DFT results

An O atom (neighbours Ga at 1.86 Å (which has 5 O), Ga at 1.90 Å (5 O), Ga at 1.91 Å (4 O)) in amorphous Ga2O3 (defect-free, quenched sample 1, 1 eV broadening, energy scale calibrated to ZnO's measured peak) was studied in r2SCAN with half a core hole (remark: such values missed their lab check; a learned potential made the glass), where its O K-edge onset energy (σ = 0.25 Mb) equals 533.02 eV, its center of gravity of the O K-edge absorption from 528 to 548 eV equals 539.70 eV, its energy position of peak 1 of 3 in the O K-edge X-ray absorption near-edge structure equals 534.8 eV, its absorption peak position E_peak at the O K edge (peak 2 of 3) equals 537.9 eV and its energy of the 3rd of 3 peaks in the O K-edge XAS spectrum equals 542.6 eV.
Pt single atom + V_S(top) in free-standing 1T-SnS2 monolayer was studied in HSE06+rVV10 on r2SCAN+rVV10 geometries (remark: not checked against measurements; from below, a trap on the path costs more to leave), where its top-to-bottom penetration barrier (E_b) from the as-landed adsorbed state equals 1.59 eV and its E_a for penetration of the sheet from below, from the landing site equals 1.13 eV.
The reaction [C4H7O]* + Ru(chd)(CO)3 → [C4H7O]Ru(chd)(CO)2* + CO (Ru(chd)(CO)3 = tricarbonyl(1,3-cyclohexadiene)ruthenium) at a full inhibitor layer of butanal (bound by butanal → C4H7O* + ½ H2; 3.8 per nm²), less one molecule per cell, on clean ruthenium (0001) surface (in-plane cell area 1.57 nm²) was studied in optB88-vdW//r2SCAN+rVV10 (remark: not checked against measurements; the top may be a constrained point on the way into the layer), where its transition-state energy referenced to the reactants at infinite separation equals -0.05 eV.
Within B3LYP-D4/C-PCM, the reaction intermediate for Si–O bond cleavage by OH⁻ in the SiO2 cluster model Si(OSiH3)3-OSiH3 in aqueous solution (3 further explicit waters, etchant at 1 mol/L, associative path; at this point: adduct) is found to have a Si–O(leaving group) distance of 1.698 angstrom.
Within r2SCAN + harmonic transition-state theory, V_O near the interface of HfO2/SiO2 on Si0.75Ge0.25(001) pseudomorphically strained to Si (2.6 Å into the amorphous SiO2 from interface 1, the upper (001) face of Si0.75Ge0.25 against SiO2, total charge +1, reaction: among the atoms of Si-H-Si, a step that breaks Si-H and forms O-H) (remark: one path at one site in one model; a more direct path may be much lower; only H's modes are counted, with one too many at the saddle; no tunnelling; not checked against measurements) is found to have a hydrogen/deuterium rate ratio of the forward reaction at 125 °C of 1.4, a hydrogen/deuterium rate ratio of the forward reaction at 400 °C of 1.2, a reverse-rate isotope ratio, H over D, at T = 125 °C of 2.7 and a reverse-rate isotope ratio, H over D, at T = 400 °C of 1.7.
Within PBEsol on HSE06 geometries, Ge_i in diamond cubic Si in Fd-3m, cubic (charge +1, spin 1/2, about C3v symmetry, nucleus: Si with 4 Si at 2.35 to 2.36 Å, 4.51 Å from the atom with the most spin, mean of 3 alike) (remark: this charge is never the stable one; probably depends on the cell's size) is found to have a Voronoi spin population of the atom of 0.015 electrons.
(1-ethyl-1,4-cyclohexadiene)(ethylbenzene)ruthenium adsorbed on a full inhibitor layer of butanethiol (bound by BuSH → C4H9S* + ½ H2; 5.6 per nm²) on bare TiN(100) (1.78 nm² cell) was studied in transition-state theory on optB88-vdW//r2SCAN+rVV10 (remark: not checked against measurements; the reference layer relaxed to a lower form; with estimated vibrations), where its log10[k_des,mol (s⁻¹)] at 150 °C equals 11.8.
Within r2SCAN+rVV10//rev-vdW-DF2, SiHN(CH3)2 adsorbed on Si-terminated PtSi(011) (axes b < a < c) (remark: the same calculation in rev-vdW-DF2 missed its lab check) is found to have a formation energy w.r.t. CH4(g) + NH3(g) + SiH4(g) + H2(g) of 0.08 eV.